{"formula": "ordered Hg0.75Zn0.25S0.75Te0.25", "sg": "Pm, No. 6", "xc": "TASK", "directionally averaged hole effective mass (harmonic mean) [mₑ]": 0.192, "median of the energy distribution of optical transitions [eV]": 4.524}